{"compound": "PbNb₃O₆", "space_group": "No. 182", "method": "MS-B86bl", "remark": "doubtful: it includes the strain energy of another functional's geometry", "ΔH_f [eV atom⁻¹]": -2.10}
{"compound": "Sn₃Mg₄S₇", "space_group": "No. 44", "method": "DFT-PBEsol", "minimum optical phonon frequency ω_min at the Γ point (imaginary modes negative) [1/cm]": -50.85}
{"compound": "LuCaNaH₆", "space_group": "No. 174", "system": "ε_biax = +0.8% in the (112̄0) plane", "method": "DFT-HSE06", "volume per atom [Å³/atom]": 11.0}
{"compound": "ZrSc₈N₆", "space_group": "No. 148", "method": "DFT-r2SCAN", "density of states within about 0.4 eV of the Fermi energy [states/eV per atom]": 0.357}
{"compound": "AlAsO₄", "space_group": "No. 63", "system": "constrained to the AlNbO₄ lattice", "method": "DFT (LDA)", "calculated band gap [eV]": 1.82}
{"compound": "KRbCl₂F₁₂", "space_group": "No. 148", "method": "DFT-PBEsol", "calculated band gap [eV]": 3.32}
{"compound": "Ni₂NbTaSi₂", "space_group": "No. 31", "system": "P = 16 GPa", "method": "DFT-r2SCAN", "longest Si bond length in the first coordination shell [angstrom]": 2.600, "relative volume variation [%]": -5.936}
{"compound": "Cu₃IrY₂", "space_group": "No. 166", "method": "DFT-HSE06", "volume per atom [Å³/atom]": 17.2}
{"compound": "Ga₂CuHf", "space_group": "No. 63", "system": "P = 4 GPa", "method": "r2SCAN+D3(BJ)", "density of states within about 0.2 eV of the Fermi energy [states/eV per atom]": 0.415}
{"compound": "Ba₄SbTe₂I", "space_group": "No. 139", "method": "PET-MAD-S 1.6 (machine-learned potential)", "volume per atom [Å³/atom]": 44.4}
{"compound": "Au5NiAs", "space_group": "P4/mmm", "method": "HISS", "remark": "doubtful: it relaxed to a cell whose proportions differ from the given one's by over 8%", "bulk modulus K [GPa]": 120}
{"compound": "Fe6GaGe", "space_group": "P4/mmm", "method": "WC", "magnetic moment [μB per atom]": 1.68}
{"compound": "Al₄BNP₄", "space_group": "No. 160", "method": "MACE-MPA-0 (machine-learned potential)", "remark": "without LO-TO splitting", "maximum zone-center phonon frequency (no LO-TO splitting) [1/cm]": 635}
{"compound": "SbNiF₆", "space_group": "No. 148", "system": "P = 1.5 GPa", "method": "DFT-r2SCAN", "R(589 nm) [%]": 21.94, "refractive index at a wavelength of 589 nm": 2.129, "Im(ñ) at 589 nm": 1.058, "refractive index at a wavelength of 193 nm": 1.618, "Im(ñ) at 193 nm": 0.520}
{"compound": "Al₂Cu₃Pt₂", "space_group": "No. 160", "method": "vdW-DF2", "remark": "doubtful: it includes the strain energy of another functional's geometry", "ΔH_f [eV atom⁻¹]": -0.13}
{"compound": "Ba2CuAs2", "space_group": "Cmc21", "method": "DFT-PBEsol", "density of states within about 0.2 eV of the Fermi energy [states/eV per atom]": 0.650}
{"compound": "La2OSeF2", "space_group": "R-3m", "system": "at 4 GPa", "method": "DFT-r2SCAN", "volume per atom [Å³/atom]": 17.8}
{"compound": "Al₄CaBaO₈", "space_group": "No. 6", "system": "ε_biax = -2.25% in the (100) plane", "method": "DFT-HSE06", "calculated band gap [eV]": 6.18}
{"compound": "Sn₂YLaSb₂O₁₂", "space_group": "No. 157", "system": "ε_biax = +0.75% in the (0001) plane", "method": "DFT-PBEsol", "hole conductivity effective mass (directional harmonic mean) [m₀]": 3.040, "E_strain [meV per atom]": 1.188, "average in-plane normal stress (+ tensile, − compressive) [GPa]": 2.013}
{"compound": "CdAs₂", "space_group": "No. 98", "system": "ε_biax = +1.6% in the (100) plane", "method": "DFT-HSE06", "volume per atom [Å³/atom]": 25.7}
{"compound": "Ga2O3", "space_group": "Pnma", "system": "+0.75% uniaxial strain along [100]", "method": "r2SCAN+D3(BJ)", "hole conductivity effective mass (directional harmonic mean) [m₀]": 3.107, "E_strain [meV per atom]": 0.434, "uniaxial stress (tension positive) [GPa]": 1.892}
{"compound": "Pb₂CdCa₄", "space_group": "No. 166", "method": "N12", "bulk modulus K [GPa]": 30}
{"compound": "CuCo₅", "space_group": "No. 10", "system": "ε_biax = -3% in the (010) plane", "method": "MEAM (force field)", "E_strain [meV per atom]": 21.66, "average in-plane normal stress (+ tensile, − compressive) [GPa]": -10.43}
{"compound": "CuSiO3", "space_group": "Pmma", "system": "-2.4% biaxial strain in the (001) plane", "method": "PBEsol+D3(BJ)", "remark": "not the ground state", "magnetic moment [μB per atom]": 0.20}
{"compound": "Sn5C2Ge3", "space_group": "R3m", "method": "PET-OMAD-S (machine-learned potential)", "bulk modulus K [GPa]": 68}
{"compound": "CsHfBr3", "space_group": "P63/mmc", "method": "DFT-HSE06", "remark": "doubtful: it includes the strain energy of another functional's geometry", "ΔH_f [eV atom⁻¹]": -1.43}
{"compound": "Pd5Au", "space_group": "P4/mmm", "method": "HSE03", "remark": "without LO-TO splitting", "maximum zone-center phonon frequency (no LO-TO splitting) [1/cm]": 210}
{"compound": "NbLaPb₂O₆", "space_group": "No. 12", "method": "MACE-MPA-0 (machine-learned potential)", "bulk modulus K [GPa]": 97}
{"compound": "MnSrAs₂", "space_group": "No. 139", "system": "P = 1.5 GPa", "method": "DFT-HSE06", "max. atomic spin moment m_s [μB]": 3.891}
{"compound": "Ba3SrMg4", "space_group": "P4/mmm", "system": "+3% uniaxial strain along [001]", "method": "SevenNet-l3i5 (machine-learned potential)", "volume per atom [Å³/atom]": 40.7}
{"compound": "ScBaO₆I", "space_group": "No. 149", "method": "SevenNet-0 (machine-learned potential)", "modulus of rigidity (Hill average) [GPa]": 30.51, "aggregate Young's modulus Y (VRH) [GPa]": 79.64, "elastic stiffness constant C11 [GPa]": 152.2, "elastic stiffness constant C12 [GPa]": 76.53, "elastic stiffness constant C13 [GPa]": 40.77, "elastic stiffness constant C33 [GPa]": 66.68}
{"compound": "Rh2Pd2SbAs", "space_group": "P4mm", "system": "+2% uniaxial strain along [110], other dimensions held", "method": "r2SCAN+SOC", "density of states within about 0.2 eV of the Fermi energy [states/eV per atom]": 0.154}